Computed values

Task: estimate the rev-vdW-DF2 result for the TS geometry for migration of atomic hydrogen into Ru(10-10) (the most weakly bound atom of an adsorbed layer of 10.1 H atoms/nm² (7 per cell), with the others left on the surface, between its most stable site on the surface and that up to 2.15 Å deep).
Answer: height of the hydrogen atom over the uppermost atoms of the pristine surface -0.61 angstrom, nearest-neighbor H–Ru distance 1.69 angstrom, distance between H and its nearest H neighbour in the adsorbed layer 2.67 angstrom and QTAIM charge of H -0.20 e